Calculated properties

crystal  space group  system  method  remark  result
Zr3Nb3N4  R32, no. 155  on the lattice of Zr3Mo3N4  GGA-PBEsol  -  phonon-limited basal-plane resistivity at 300 K 59.21 micro-ohm cm; phonon contribution to the c-axis resistivity at 300 K 83.86 micro-ohm cm; EPC constant λ 0.528; electronic mean free path at T = 300 K 2.854 nm
WSnPtS6  Cm, no. 8  -  rVV10  -  G_VRH 21.58 GPa; modulus of elasticity (Hill average) 54.03 GPa; ν_H 0.252
ordered In0.5Al0.5YN2  I-4, no. 82  -  r²SCAN  -  ΔH_f -1.2 eV atom⁻¹
La2ZnAl3  R-3m, no. 166  -  DFT-LDA  doubtful: it includes the strain energy of another functional's geometry  ΔH_f -0.5 eV atom⁻¹
Hf2Zr2SeS4Te3  Pm  -  HSE06+D3(BJ)  -  ΔH_f -1.5 eV atom⁻¹
HfTaGaC  P-3m1, no. 164  +1% biaxial strain in the (11-20) plane, other dimensions held  rev-vdW-DF2  -  DOS within ~0.2 eV of E_F 0.288 states/eV per atom
ScZrN  P-6m2  +1.5% biaxial strain in the (11-20) plane  r²SCAN  without LO-TO splitting  highest phonon wavenumber at q = 0 (without LO–TO splitting) 529 1/cm
NbW2S4Te2  Cm  at 4.5 GPa  rVV10  -  mean atomic volume 20 Å^3/atom
ZrPdCuSn  F-43m, no. 216  -  PET-MAD-S 1.6 (machine-learned potential)  -  mean atomic volume 17 Å^3/atom
Au5In  P-62m  -  r²SCAN  without LO-TO splitting  highest phonon wavenumber at q = 0 (without LO–TO splitting) 140 1/cm
SO2  P21, no. 4  at 6 GPa  vdW-DF-C09  -  lowest Γ-point phonon frequency excluding acoustic modes (imaginary reported as negative) 104.8 1/cm
ordered ScTe0.5S0.5  P63/mmc, no. 194  -  r²SCAN  -  lattice parameter along the a axis 3.852 Å; unit cell dimension c 13.10 Å; calculated density 4.925 g/cc; mean NN distance 2.681 Å; distance from scandium to the closest atom in its first coordination shell 2.588 Å; largest Sc–ligand distance in the first coordination shell 2.588 Å
K2MnCl4Br2  I4/mmm, no. 139  -  PET-OMat-S (machine-learned potential)  -  lowest Γ-point phonon frequency excluding acoustic modes (imaginary reported as negative) -26.89 1/cm
Pb2Sn2HgS5  Cm  -  PET-MAD-S 1.6 (machine-learned potential)  -  mean atomic volume 26 Å^3/atom
AlB2Sb3  P3m1, no. 156  -  r²SCAN  -  mean atomic volume 22 Å^3/atom
W3V2C5  P-6m2, no. 187  -  GGA-PBEsol  -  intrinsic resistivity at 300 K 42 micro-ohm cm